alpha-cristobalite SiO₂ (101) surface carrying 4.9 × 10¹⁴ single silanols/cm², band of the symmetric C-H stretch of CH3 bonded to Al (3 modes per cell) at the reacting site after the step O-SiMe3* + [AlMe2(OiPr)]2 → O-Al2Me3(OiPr)2* + SiMe4 (earlier: SiMe3(NMe2) binds at O-H and loses NMe2 as HNMe2), 1.6 nm² supercell by r²SCAN+rVV10 (remark: not checked against measurements; the product may have lower forms) → infrared intensity per cell for polarization perpendicular to the surface 9.9 km/mol